Crystal	Space group	Case	Theory	Remark	Result
MgLaIrGe2	-	(100) thin film, slab thickness of about 12 Å	DFT-r2SCAN	-	E_vac − EF 3.66 eV
HfTi4C5	I4/mmm	-	DFT-PBEsol	without LO-TO splitting	maximum zone-center phonon frequency (no LO-TO splitting) 682 cm^-1
LiLuSeS	P1, no. 1	-	DFT-PBEsol	-	harmonic mean of the directional hole effective masses 0.620 m0; VRH shear modulus G 33.09 GPa; Young's modulus E in the Hill approximation 81.52 GPa; maximum zone-centre vibrational frequency of the computational cell 287.6 cm^-1; mixing energy relative to LiLuS2 and LiLuSe2 in the R-3m structure 5.979 meV per atom; ν (Hill average) 0.232
TaCrAlC	P6_3mc, no. 186	(10-10) surface, 12.9-Å-thick slab	DFT-PBEsol	-	magnetic moment 0.09 μB per atom
LiTl2FeF6	Fm-3m, no. 225	-	PBEsol+U	-	calculated largest gap near EF 2.396 eV; calculated energy separation between the highest filled and lowest empty states 2.396 eV
SrCa4Au2	-	(001) thin film, slab thickness of about 8 Å, surface indexed in the ordered cell	DFT-r2SCAN	-	DOS within ~0.2 eV of EF 0.654 states/eV per atom
Ta2W2C3Si	C2/m, no. 12	(010) surface, 7.7-Å-thick slab	DFT (LDA)	-	E_vac − EF 4.67 eV
Ba5Ca	-	(10-10) thin film, film thickness ca. 13 Å, Miller–Bravais indices {11-20} in the underlying hexagonal lattice	DFT-PBEsol	-	calculated band-gap energy 0.00 eV
Hf2MoZn2	Cmmm	-	DFT-PBEsol	-	DOS within ~0.4 eV of EF 0.760 states/eV per atom
Rb2SnZn2Te4	C2/m	(010) surface, 6.7 Å film	DFT-HSE06	-	calculated band-gap energy 1.74 eV
BaCoGe	P4/nmm, no. 129	-	HSEsol	-	magnetic moment 0.09 μB per atom
Cs2Zn2STe2	C2/m, no. 12	-	MS0	doubtful: it includes the strain energy of another functional's geometry	ΔEf -0.88 eV atom⁻¹